Br-atom loss on electron ionization of gaseous GeHBr3 (products: GeHBr2⁺ + Br + 2 e⁻); r²SCAN-D4//ωB97X-D3(BJ) (remark: not checked against measurements); 0 K thermochemical threshold energy 11.26 eV
Co(CO)2 + I channel of gas-phase CoI(CO)2 dissociation; ωB97M-V//ωB97X-D3(BJ) (remark: not checked against measurements; the double hybrid and the other functionals disagree); BDE at 0 K 2.74 eV
the reaction CH2OH* → HCHO* + H* on Si/Ti-terminated C54-TiSi2(131) (axes a < b < c); harmonic transition-state theory on optB88-vdW//rev-vdW-DF2 (remark: the same calculation in rev-vdW-DF2 missed its lab check on barriers); log10 of the forward rate constant in s⁻¹ at 200 °C 8.4; log10 of the forward rate constant in s⁻¹ at 300 °C 9.1; log10 of the forward rate constant in s⁻¹ at 400 °C 9.6; log10 of the site-normalized backward rate constant in s⁻¹ at unit coverages, 300 °C 2.4
amorphous InGaZnO4 (cooled at 3 K/ps), Ga atom (bonded to 4 O; 2.76 Å from the defect) at interstitial H (charge -1; as H on metal; nearest metals Zn at 1.8 Å, Zn at 2.0 Å, Ga at 2.0 Å, Ga at 2.8 Å and Zn at 3.1 Å); r²SCAN (remark: not checked against measurements; a learned potential made the glass; usually not the lowest form at this charge; without the cell's charged background, about 0.2 eV higher per unit of positive charge; with the core hole its sign may differ); initial-state contribution to the Ga 1s binding energy shift from the average over Ga atoms in the defect-free film -0.13 eV; defect-induced initial-state shift in the Ga 1s binding energy of the same atom -0.07 eV
amorphous Ga-Zn-O with Ga:Zn = 1:5, Zn atom (neighbours O at 1.95, 1.98 and 2.04 Å; H at 1.69 Å; nearest metal Zn at 2.74 Å; 1.69 Å from the defect) at interstitial H (charge 0; as H on metal; nearest metals Zn at 1.7 Å, Zn at 1.7 Å, Ga at 2.9 Å, Zn at 3.0 Å and Zn at 3.1 Å); r²SCAN (remark: a learned potential made the glass; the structure isn't a minimum in HSE06; the isotropic part lacks core polarization; this form is never the stable one in HSE06); isotropic HFCC of ⁶⁷Zn 5.6 MHz; principal ⁶⁷Zn hyperfine coupling constant of smallest magnitude 0.3 MHz; intermediate-magnitude principal value of the ⁶⁷Zn hyperfine tensor -2.5 MHz; largest-magnitude principal component of the zinc-67 hyperfine interaction 19.1 MHz
SiGe (space group F-43m) doped with 7.3×10²⁰ cm⁻³ Bi occupying 3.12% of the Ge sublattice, ordered alloy, periodic array of neutral dopants, at the undoped r2SCAN lattice, no spin-orbit coupling; TASK on r²SCAN geometries (remark: not checked against measurements); number of free electrons per dopant atom 1
hydroxylated monoclinic HfO2(-111), with 2.3 terminal OH and 2.3 bridging OH per nm², Mo atom (in F4HMoO; bonded to 4 F and O, and to 2 O of the surface) of the adsorbed product of the step O-MoF5* + H2O → O-MoF4(OH)* + HF (earlier: MoF6 binds at O-H and loses F as HF), coverage 0.76 per nm²; PBEsol ΔSCF on r²SCAN+rVV10 geometries (remark: its lab check passed, but had no case like this; its calibration, in a metal, may not carry over; the product may have lower forms; less sure, as electrons probably drifted into a level that the hole pulls down; functionals disagree widely; less sure for a transition metal in a compound); Mo 3d5/2 BE (vs. E_vac of the adsorbate-free surface, one-point calibration to experiment) 238.69 eV
magnesium aluminate spinel, Li at the Mg position (LiMg); DD-RSH-CAM; nearest-neighbour Li–O distance, charge state +1 1.82 angstrom; off-centre displacement of the Li atom at charge +1 0.37 angstrom; nearest-neighbour Li–O distance, charge state 0 1.88 angstrom; off-centre displacement of the Li atom at charge 0 0.34 angstrom; nearest-neighbour Li–O distance, charge state -1 1.97 angstrom; off-centre displacement of the Li atom at charge -1 0.00 angstrom
dried a-SiO2 slab with a free OH coverage of 1.4 nm⁻² and strained Si exposed at the surface, F atom (bonded to Si of the surface; 0.6 Å below the adsorbate-free surface's top heavy atom) of reacted F2 (split into 2 × F (on Si)), coverage 0.69 per nm²; HSE06 ΔSCF on r²SCAN+rVV10 geometries (remark: its lab check passed, but had no case like this; one small patch, and a learned potential made the glass; the surface is metastable, as it has a lower form; other products may be lower); F 1s BE (vs. E_vac of the adsorbate-free surface, one-point calibration to experiment) 692.79 eV
amorphous Al2O3 bearing 7.2 OH groups per square nanometer, N atom (in C6H19AlN3; bonded to 2 C and Al; accepting an H bond from O) of reacted Al(NMe2)3 (turned into C6H19AlN3 (with H from the slab, on Al and O)), coverage 0.90 per nm²; r²SCAN ΔSCF on r²SCAN+rVV10 geometries (remark: not checked against measurements; one small patch, and a learned potential made the glass; the surface is metastable, as it has a lower form; other products may be lower); ΔEB(N 1s) relative to N bonded to 2 C and Al in Al(NMe2)3(g) -0.07 eV; initial-state part of the N 1s shift (relative to N bonded to 2 C and Al in gaseous Al(NMe2)3) 0.63 eV; final-state (screening) part of the N 1s shift (relative to N bonded to 2 C and Al in gaseous Al(NMe2)3) -0.70 eV
SiH3OH adsorbed on Mo(111); detailed balance with unit sticking on r²SCAN+rVV10//rev-vdW-DF2 (remark: the same calculation in rev-vdW-DF2 missed its lab check on binding energies); log10 of the thermal desorption rate constant k_des in s⁻¹ at 200 °C -5.5; log10 of the thermal desorption rate constant k_des in s⁻¹ at 300 °C -1.6; log10 of the thermal desorption rate constant k_des in s⁻¹ at 400 °C 1.1
clean β-Si3N4(0001) surface, surface N atom (bonded to 2 Si, and to C of the adsorbate; 0.4 Å below the adsorbate-free surface's top heavy atom) beside intact adsorbed CO, coverage 0.67 per nm²; PBEsol ΔSCF on r²SCAN+rVV10 geometries (remark: its lab check passed, but had no case like this; the surface is metastable, as it has a lower form; less sure, as electrons probably drifted into a level that the hole pulls down); N 1s BE (vs. E_vac of the adsorbate-free surface, one-point calibration to experiment) 404.46 eV; XPS chemical shift of N 1s from the substrate component 1.65 eV
dititanium nitride (Ti2N) in P4_2/mnm, No. 136, Ta diffusion via vacancies, on Ti's site, paired with a vacancy of Ti; r²SCAN; m_Ta at the TS 0.0 Bohr magnetons; relaxation volume at the saddle point -0.5 Å³; d_min(Ta-N) at the TS 2.01 angstrom; d_min(Ta-Ti) at the TS 2.57 angstrom
N on O's site in a stack of monoclinic HfO2(001) between Ti3AlC(001) electrodes, 4.6 Å from the electrode's outer plane at interface 1, in the monoclinic HfO2, at a site bonded to 3 Hf, 7.5×10¹³ per cm²; r²SCAN (remark: one site in one model); equilibrium defect charge state at the electrode's Fermi level -1 e; Bader charge transfer from defect to electrode, in electrons gained by the electrode -0.24; Bader charge of the N atom -1.76 e; nearest-neighbor distance of the N atom, to Hf 2.07 angstrom
gas-phase dissociative electron attachment e⁻ + TaF4(NHMe) → TaF3(NHMe) + F⁻; ωB97M-V//ωB97X-D3(BJ) (remark: not checked against measurements); 0 K thermochemical threshold energy 2.92 eV
Si0.5Ge0.5(100)-(2×1), with one H on each dimer atom, after adsorbing 3.3 HCl per nm², 1.23 nm² cell; r²SCAN+rVV10 (remark: a rebuilt layer, which a real surface needn't reach; one random arrangement of the alloy); broken back-bond count per simulation cell 4